HSE06 run on monoclinic Zn2SnTeSe3 (Cm, monoclinic) finished: calculated VBM–CBM gap = 1.00 eV
r²SCAN run on Fe4Al3Si (P4/mmm) (remark: doubtful: it relaxed to a cell whose proportions differ from the given one's by over 8%) finished: B_0 = 162 GPa